1. a-InGaZnO4 (cooling rate 3 K/ps), Zn atom (neighbours O at 1.95, 1.98, 2.04 and 2.08 Å; nearest metal Ga at 3.18 Å), defect-free, melt-quenched sample 8: r2SCAN meta-GGA (remark: not checked against measurements; a learned potential made the glass) initial-state ΔBE(Zn 1s) vs. the Zn mean in the defect-free film 0.10 eV
2. Se-substitutional F in freestanding ML 1T-PtSe2: rev-vdW-DF2 charge state with the lowest formation energy at midgap EF 0.00 e
3. amorphous Si3N4, surface groups: 4.3 NH2/nm² + 4.3 NH/nm², reaction N-H* + HfCp(NMe2)3 → N-Hf(C5H5)(NMe2)2* + HNMe2 (HfCp(NMe2)3 = (cyclopentadienyl)tris(dimethylamido)hafnium) at a full inhibitor layer of butyltrihydroxysilane (bound by Si(nBu)(OH)3 + NH2* → SiC4H11O3* + NH3; 3.4 per nm²), supercell area 1.16 nm², p_gas = 10 Pa: transition-state theory on r²SCAN+rVV10 (remark: not checked against measurements; from a constrained structure, not a true saddle; its edge-sharing tetrahedra may be unusually reactive; one patch of a glass that a learned potential made; the slab has a lower form; with estimated vibrations) log10 of the prefactor of the reaction from the adsorbed state in s⁻¹ at 250 °C 11.0, log10 of the rate constant from the adsorbed state in s⁻¹ at 250 °C -54.7
4. amorphous InGaZnO_x (In/Ga/Zn molar ratio 2/2/1), In atom (bonded to 5 O at 2.09 to 2.21 Å), defect-free, melt-quenched sample 2: r²SCAN with semicore states (remark: such values missed their lab check, which had only other elements; a learned potential made the glass) ¹¹⁵In NMR quadrupolar coupling parameter C_Q -181 MHz
5. Pt in Fm-3m, No. 225, Fe_Pt center: RPBE (remark: the same calculation in PBEsol missed its lab check) isotropic elastic dipole (positive for lattice expansion) -3.6 eV
6. gaseous GeCl3(OtBu): PBE0-D3(BJ) μ 2.62 D, HOMO energy, E_HOMO -8.64 eV, calculated HOMO–LUMO gap 6.88 eV, zero-point energy (ZPE) 342.8 kJ/mol, standard molar entropy at 298 K 470 J/(mol K), calculated harmonic wavenumber of the strongest IR absorption band 986 cm⁻¹
7. dissociative attachment of a free electron to IrCl2Br (gas phase, products IrClBr⁻ and Cl): B2GP-PLYP-D3(BJ)//ωB97X-D3(BJ) (remark: not checked against measurements) thermochemical onset at 0 K -0.52 eV
8. diamond cubic Si, Sb_Si–Si_i pair, charge 0, spin 1/2, about Cs symmetry, nucleus: Si with 3 Si at 2.30 to 2.34 Å and 1 Sb at 2.45 Å, part of the defect, 2.45 Å from the atom with the most spin: HSE06 hybrid DFT (remark: the isotropic part lacks core polarization) ²⁹Si HFC Axx (principal value of smallest magnitude) 6.30 MHz, ²⁹Si hyperfine parameter A2 (principal values ordered by magnitude) 8.46 MHz, largest-magnitude principal value of the ²⁹Si hyperfine tensor 10.6 MHz